DFT results

Calculations on RhZr6P2 [P-62m, No. 189] with r²SCAN yield a g(EF) of 0.93 per eV per atom. With HSE06, we obtain for Sr8CaP6 [R-3] a calculated Eg of 1.23 eV. With r²SCAN, we obtain for Cs2Ti5O11 [C2/m] a m*h,b of 12 m_0 and a mh* (∥ c) of 41 m_0. With r²SCAN, we obtain for Mn5Pt6Ga [Immm] a total DOS at the Fermi energy calculated with SOC of 0.29 per eV per atom. Calculations on RhNi2La4 [Fdd2, No. 43] with r²SCAN yield a mean atomic volume of 25.4 Å³/atom. Calculations on V3La5O7S6 [Pmmn, No. 59] with HSE06 yield a calculated Eg (one spin channel) of 2.27 eV. Calculations on Cs4RbBr5 [Immm] with r²SCAN+rVV10 yield an energy separation ΔE to the next valence band of 0.00 eV. With r²SCAN, we obtain for the 237Np Mössbauer resonance in NpLi2N2 [P-3m1, No. 164] a Np isomer shift relative to NpAl2 of -10 mm/s. With r²SCAN, we obtain for Ac [Fm-3m] a compression modulus of 22 GPa. With r²SCAN, we obtain for Hf6AuSn [Pm-3] a number of electrons in occupied 5p states per Sn atom of 3.0 and a centroid of the occupied Sn 5p PDOS (EF = 0) of -3.28 eV. With r²SCAN, we obtain for BiYO4 [I41/a, No. 88] an electron effective mass for density of states calculations of 0.39 m_0, an effective conduction band density of states (300 K) of 6.2e+18 cm^-3, an energy separation between the two lowest conduction bands of 1.57 eV, a mh* of 4.2 m_0, a m*_DOS,h of 10 m_0 and a valence-band effective DOS at 300 K of 8e+20 cm^-3. Calculations on CuGd3GeS7 [P63, No. 173] with r²SCAN yield a net magnetization of 0.58 μB/atom. Calculations on CoTbSi [P4/nmm, No. 129] with r²SCAN yield a maximum atomic-sphere spin moment excluding 4f moments of 0.91 μ_B. Calculations on Sn3Al2Sr3 [Cmcm, No. 63] with r²SCAN yield a g(EF) of 0.19 per eV per atom. Calculations on ScZn2BiO6 [R3, No. 146] with r²SCAN yield an average Bader volume of Bi of 12.5 Å^3, an average Bader volume of Zn of 9.4 Å^3, an average Bader volume of Sc of 8.4 Å^3 and an average Bader volume of O of 12.8 Å^3. With r²SCAN, we obtain for AuNi2 [Fd-3m, No. 227] an unsigned on-site spin magnetic moment (Ni, w/ SOC) of 0.49 μ_B and a spin contribution to the total magnetic moment with SOC of 0.90 μB per formula unit.